We ran r2SCAN meta-GGA on La2PdAu3Sn4 in P-4m2 and found that its electrons per atom (filled shells, La 5d) is 2.1, its band centre from the Fermi level (filled shells, La 5d) is -2.29 eV, its electrons per atom (filled shells, La 4f) is 0.2, its band centre from the Fermi level (filled shells, La 4f) is -1.63 eV, its electrons per atom (filled shells, Pd 4d) is 9.3 and its band centre from the Fermi level (filled shells, Pd 4d) is -3.03 eV.
We ran r2SCAN meta-GGA on Ba2Sr6RhPt in Fm-3m and found that its formation energy is -0.28 eV per atom.